First-principles data

* Na4CdTl3 (P-4m2, No. 115), biaxially strained by -3% in the (100) plane: r²SCAN+D3(BJ) calculated band gap 0.00 eV
* Sc2InN3 (C2/m, No. 12): DFT-PBEsol calculated band gap 1.38 eV